- tetragonal Na$_{4}$H$_{3}$F (P4/mmm), strained +2.25% in shear between [110] and [001]: SevenNet-l3i5 (machine-learned potential) lowest zone-centre optic mode frequency (negative when imaginary) 92.69 cm⁻¹